{"compound": "delafossite PtCoO2", "system": "substitutional Te impurity at the Co site (TeCo), 1 out of 7", "method": "rev-vdW-DF2", "remark": "doubtful: it includes the strain energy of another functional's geometry", "substitutional energy [eV]": 4.39}
{"compound": "YRh2Zn3", "space_group": "P6/mmm", "system": "Al substituting for Zn, 1 in 18", "method": "N12", "substitutional energy [eV]": -0.78}
{"compound": "CaPdAuAg", "space_group": "#119", "system": "substitutional Cu impurity at the Au site (CuAu), 1 out of 8", "method": "DFT-PBEsol", "substitutional energy [eV]": 1.04}
{"compound": "Sc2PbZrO6", "space_group": "#31", "system": "substitutional F impurity at the O site (FO) (site 1 of 4), 1 out of 24", "method": "DFT-r2SCAN", "substitutional energy [eV]": 1.06}